Computed values

According to PBEsol ΔSCF on r2SCAN+rVV10 geometries, a C atom (in COS; bonded to O and S, and to C of the surface) of reacted COS (turned into C2H3OS (with CH3 from the slab, on Si)) on α-cristobalite SiO2(101) surface with 2.4 OSi(CH3)3 and 2.4 OH groups per nm² (surface coverage 0.61 nm⁻²) (remark: its lab check passed, but had no case like this; one of several forms of this termination; other products may be lower; less sure, as electrons probably drifted into a level that the hole pulls down) has a C 1s binding energy (referenced to the vacuum level of the adsorbate-free surface, calibrated to one measured line) of 292.56 eV.